## Ba2Au2SnP (space group P-6m2, no. 187)
r²SCAN results
electrons per atom (filled shells, Sn 5p): 3.6
band centre from the Fermi level (filled shells, Sn 5p): -1.76 eV
electrons per atom (filled shells, P 3p): 4.4
band centre from the Fermi level (filled shells, P 3p): -2.51 eV

## ScRh2Sn (space group I4/mmm, no. 139)
r²SCAN results
electrons per atom (filled shells, Sn 5p): 2.8
band centre from the Fermi level (filled shells, Sn 5p): -4.07 eV